First-principles data

Formula  Symmetry  Theory  Log moment slope with log volume  Hydrostatic bulk modulus [GPa]
rhombohedral BaLa2Ni  R3m, #160  r2SCAN meta-GGA  -0.23  18.8